An O atom (bonded to 1 In and 2 Ga at 1.83 to 2.28 Å) in amorphous In-Ga oxide (In:Ga = 1:2) (defect-free, quenched sample 2) was studied in r2SCAN with semicore states (remark: such values missed their lab check; a learned potential made the glass), where its ¹⁷O NMR quadrupolar coupling parameter C_Q equals -5.30 MHz.
Within LAK on r2SCAN geometries, an O atom (bonded to 3 In at 2.06 to 2.18 Å) in amorphous In-Ga-Zn-O (In:Ga:Zn = 2:2:1) (melt-quench model no. 5, without defects) (remark: such values missed their lab check; a learned potential made the glass) is found to have a ¹⁷O NMR quadrupolar coupling parameter C_Q of 4.82 MHz.
Within HSE06 on r2SCAN geometries, an O atom (bonded to 2 In and 1 Zn; 2.67 Å from the defect) at an O vacancy (charge +2; the missing O was bonded to 4 In; nearest metals In at 2.3 Å, In at 2.3 Å, In at 2.6 Å, In at 2.6 Å and In at 3.3 Å) in amorphous In-Ga-Zn-O (In:Ga:Zn = 4:2:3) (remark: such values missed their lab check; a learned potential made the glass) is found to have a ¹⁷O NMR quadrupolar coupling parameter C_Q of 5.53 MHz.
Within LAK on r2SCAN geometries, an O atom (bonded to 1 In, 2 Ga and 1 Zn; 2.58 Å from the defect) at an O vacancy holding two H (charge +2; as one H on metal and a hydroxyl; the missing O was bonded to 2 In and 1 Ga; nearest metals Ga at 1.8 Å, In at 2.1 Å, In at 3.0 Å, Ga at 3.7 Å and Ga at 3.7 Å) in amorphous InGaZnO4 (remark: such values missed their lab check; a learned potential made the glass; the sign means little, as η is near 1) is found to have a ¹⁷O NMR quadrupolar coupling parameter C_Q of -3.57 MHz.
An O atom (bonded to 2 In and 2 Zn; 2.83 Å from the defect) at an O vacancy holding one H (charge -1; as H on metal; the missing O was bonded to 3 In and 1 Zn; nearest metals Zn at 1.8 Å, In at 1.8 Å, In at 2.2 Å, Zn at 2.9 Å and In at 3.2 Å) in amorphous In-Zn-O with In:Zn = 2:1 was studied in HSE06 on r2SCAN geometries (remark: such values missed their lab check; a learned potential made the glass; it may ionize in a larger cell; metals trap two of the electrons, and in HSE06 such forms are almost never as stable as charge +1), where its ¹⁷O NMR quadrupolar coupling parameter C_Q equals -3.43 MHz.
An O atom (bonded to 3 Ga at 1.85 to 1.97 Å) in amorphous Ga2O3 (melt-quench model no. 3, without defects) was studied in LAK on r2SCAN geometries (remark: such values missed their lab check; a learned potential made the glass), where its ¹⁷O NMR quadrupolar coupling parameter C_Q equals 5.64 MHz.
An O atom (bonded to 3 Ga and 1 Zn; to 2 Ga and 1 Zn without the defect; 3.55 Å from the defect) at interstitial H (charge -1; as a hydroxyl; nearest metals Ga at 2.3 Å, Ga at 2.4 Å, Ga at 2.4 Å, Ga at 2.9 Å and Ga at 3.0 Å) in amorphous Ga-Zn-O with Ga:Zn = 5:1 was studied in HSE06 on r2SCAN geometries (remark: such values missed their lab check; a learned potential made the glass; metals trap two of the electrons, and in HSE06 such forms are almost never as stable as charge +1), where its ¹⁷O NMR quadrupolar coupling parameter C_Q equals 2.35 MHz.
An O atom (bonded to 2 In and 2 Zn at 2.04 to 2.13 Å) (the higher in coupling of 2 such) in amorphous In-Zn-O with In:Zn = 1:2 (melt-quench model no. 2, without defects) was studied in LAK on r2SCAN geometries (remark: such values missed their lab check; a learned potential made the glass), where its ¹⁷O NMR quadrupolar coupling parameter C_Q equals 2.70 MHz.
An O atom (bonded to 4 In; 3.68 Å from the defect) at interstitial H (charge -1; as a hydroxyl; nearest metals In at 2.6 Å, Ga at 2.7 Å, In at 2.7 Å, In at 2.7 Å and In at 2.8 Å) in amorphous In-Ga-Zn oxide (In:Ga:Zn = 10:1:1) was studied in r2SCAN (remark: such values missed their lab check; a learned potential made the glass; it may ionize in a larger cell; metals trap two of the electrons, and in HSE06 such forms are almost never as stable as charge +1), where its ¹⁷O NMR quadrupolar coupling parameter C_Q equals 2.03 MHz and its electric-field-gradient (EFG) asymmetry η equals 0.77.
Within r2SCAN, an O atom (bonded to 3 In and 1 Ga; 2.56 Å from the defect) at an O vacancy holding one H (charge +1; as H on metal; the missing O was bonded to 3 In and 1 Ga; nearest metals Ga at 1.9 Å, In at 2.2 Å, In at 2.4 Å, In at 2.5 Å and Ga at 3.4 Å) in amorphous In-Ga-Zn-O (In:Ga:Zn = 2:1:2) (remark: such values missed their lab check; a learned potential made the glass) is found to have a ¹⁷O NMR quadrupolar coupling parameter C_Q of -1.97 MHz and an electric-field-gradient (EFG) asymmetry η of 0.47.
Within LAK on r2SCAN geometries, an O atom (bonded to 2 In and 1 Zn; 3.01 Å from the defect) at an O vacancy (charge 0; the missing O was bonded to 2 In and 1 Zn; nearest metals In at 1.7 Å, Zn at 2.0 Å, In at 2.2 Å, In at 3.1 Å and Zn at 3.8 Å) in amorphous In-Zn-O with In:Zn = 1:1 (remark: such values missed their lab check; a learned potential made the glass; the sign means little, as η is near 1) is found to have a ¹⁷O NMR quadrupolar coupling parameter C_Q of -4.27 MHz.
Within r2SCAN, an O atom (bonded to 1 In, 1 Ga and 2 Zn; 3.46 Å from the defect) at an O vacancy holding one H (charge +1; as H on metal; the missing O was bonded to 1 In, 1 Ga and 2 Zn; nearest metals Ga at 1.8 Å, Zn at 2.0 Å, Zn at 2.4 Å, In at 2.6 Å and Zn at 3.5 Å) in amorphous In-Ga-Zn-O (In:Ga:Zn = 2:1:3) (remark: such values missed their lab check; a learned potential made the glass) is found to have a ¹⁷O NMR quadrupolar coupling parameter C_Q of 1.76 MHz and an electric-field-gradient (EFG) asymmetry η of 0.22.
An O atom (bonded to 4 Zn at 1.93 to 2.05 Å) (the higher in coupling of 2 such) in amorphous Ga-Zn-O with Ga:Zn = 1:5 (melt-quench model no. 2, without defects) was studied in HSE06 on r2SCAN geometries (remark: such values missed their lab check; a learned potential made the glass), where its ¹⁷O NMR quadrupolar coupling parameter C_Q equals 1.61 MHz.
Within HSE06 on r2SCAN geometries, an O atom (bonded to 2 Ga and 1 Zn; 3.66 Å from the defect) at an O vacancy (charge +2; the missing O was bonded to 1 In, 1 Ga and 2 Zn; nearest metals Zn at 1.7 Å, Zn at 2.1 Å, Ga at 2.3 Å, In at 2.7 Å and Zn at 3.1 Å) in amorphous In-Ga-Zn-O (In:Ga:Zn = 1:1:4) (remark: such values missed their lab check; a learned potential made the glass) is found to have a ¹⁷O NMR quadrupolar coupling parameter C_Q of 5.45 MHz.
An O atom (bonded to 1 In and 3 Zn; 2.77 Å from the defect) at an O vacancy (charge 0; the missing O was bonded to 3 In and 1 Zn; nearest metals In at 2.0 Å, In at 2.0 Å, In at 2.7 Å, Zn at 2.7 Å and Zn at 2.9 Å) in amorphous In-Zn oxide (In:Zn = 1:3) was studied in r2SCAN (remark: such values missed their lab check; a learned potential made the glass; it may ionize in a larger cell), where its ¹⁷O NMR quadrupolar coupling parameter C_Q equals 2.98 MHz and its electric-field-gradient (EFG) asymmetry η equals 0.62.
Within LAK on r2SCAN geometries, an O atom (bonded to 4 In; 2.78 Å from the defect) at an O vacancy holding two H (charge 0; as two H on metals; the missing O was bonded to 1 In and 3 Zn; nearest metals Zn at 1.9 Å, Zn at 2.1 Å, In at 2.1 Å, Zn at 2.8 Å and Zn at 3.3 Å) in amorphous In-Ga-Zn oxide (In:Ga:Zn = 3:1:1) (remark: such values missed their lab check; a learned potential made the glass) is found to have a ¹⁷O NMR quadrupolar coupling parameter C_Q of 1.68 MHz.
Within HSE06 on r2SCAN geometries, an O atom (bonded to 2 Ga and 1 Zn; 3.53 Å from the defect) at interstitial H (charge +1; as a hydroxyl; nearest metals Ga at 2.4 Å, In at 2.7 Å, In at 2.7 Å, Ga at 3.0 Å and Zn at 3.3 Å) in amorphous In-Ga-Zn-O (In:Ga:Zn = 1:3:2) (remark: such values missed their lab check; a learned potential made the glass) is found to have a ¹⁷O NMR quadrupolar coupling parameter C_Q of 5.95 MHz.
An O atom (bonded to 1 Ga and 3 Zn; 3.01 Å from the defect) at an O vacancy (charge 0; the missing O was bonded to 2 Ga and 1 Zn; nearest metals Ga at 1.6 Å, Ga at 1.6 Å, Zn at 2.9 Å, Zn at 3.4 Å and Zn at 3.4 Å) in amorphous Ga-Zn oxide (Ga:Zn = 1:2) was studied in r2SCAN (remark: such values missed their lab check; a learned potential made the glass; includes a lasting rearrangement of the glass; the sign means little, as η is near 1), where its ¹⁷O NMR quadrupolar coupling parameter C_Q equals 1.38 MHz and its electric-field-gradient (EFG) asymmetry η equals 0.97.
An O atom (bonded to 2 In and 1 Zn; to 2 In and 2 Zn without the defect; 3.30 Å from the defect) at an O vacancy (charge +2; the missing O was bonded to 1 In, 1 Ga and 2 Zn; nearest metals Zn at 1.9 Å, In at 2.4 Å, Zn at 2.8 Å, Ga at 2.8 Å and Ga at 3.6 Å) in amorphous In-Ga-Zn-O (In:Ga:Zn = 2:1:1) was studied in r2SCAN (remark: such values missed their lab check; a learned potential made the glass; includes a lasting rearrangement of the glass), where its ¹⁷O NMR quadrupolar coupling parameter C_Q equals 3.04 MHz and its electric-field-gradient (EFG) asymmetry η equals 0.53.
An O atom (bonded to 1 Ga and 2 Zn at 1.86 to 2.06 Å) in amorphous In-Ga-Zn-O (In:Ga:Zn = 1:1:2) (melt-quench model no. 3, without defects) was studied in LAK on r2SCAN geometries (remark: such values missed their lab check; a learned potential made the glass), where its ¹⁷O NMR quadrupolar coupling parameter C_Q equals 3.43 MHz.
Within r2SCAN, an O atom (bonded to 2 In and 1 Ga; 3.69 Å from the defect) at interstitial H (charge -1; as a hydroxyl; nearest metals Ga at 2.5 Å, Zn at 2.7 Å, In at 2.7 Å, Zn at 3.1 Å and In at 3.2 Å) in amorphous In-Ga-Zn-O (In:Ga:Zn = 4:1:1) (remark: such values missed their lab check; a learned potential made the glass; it may ionize in a larger cell; metals trap two of the electrons, and in HSE06 such forms are almost never as stable as charge +1) is found to have a ¹⁷O NMR quadrupolar coupling parameter C_Q of 4.97 MHz and an electric-field-gradient (EFG) asymmetry η of 0.05.
Within HSE06 on r2SCAN geometries, an O atom (bonded to 2 In and 1 Ga; 2.87 Å from the defect) at an O vacancy holding two H (charge +2; as one H on metal and a hydroxyl; the missing O was bonded to 1 In, 1 Ga and 1 Zn; nearest metals Zn at 1.7 Å, Ga at 2.0 Å, In at 2.8 Å, Zn at 3.3 Å and Zn at 3.3 Å) in amorphous In-Ga-Zn-O (In:Ga:Zn = 5:1:6) (remark: such values missed their lab check; a learned potential made the glass) is found to have a ¹⁷O NMR quadrupolar coupling parameter C_Q of 4.65 MHz.
Within LAK on r2SCAN geometries, an O atom (bonded to 4 In; 3.04 Å from the defect) at an O vacancy holding one H (charge +1; as H on metal; the missing O was bonded to 3 In; nearest metals In at 2.1 Å, In at 2.3 Å, In at 2.5 Å, In at 3.1 Å and In at 3.2 Å) in amorphous In-Zn oxide (In:Zn = 5:1) (remark: such values missed their lab check; a learned potential made the glass) is found to have a ¹⁷O NMR quadrupolar coupling parameter C_Q of -1.89 MHz.
Within LAK on r2SCAN geometries, an O atom (bonded to 4 In; 3.25 Å from the defect) at an O vacancy (charge 0; the missing O was bonded to 3 In; nearest metals In at 1.5 Å, In at 1.8 Å, In at 3.0 Å, In at 3.6 Å and In at 3.7 Å) in amorphous In2O3 (remark: such values missed their lab check; a learned potential made the glass; the sign means little, as η is near 1) is found to have a ¹⁷O NMR quadrupolar coupling parameter C_Q of 2.26 MHz.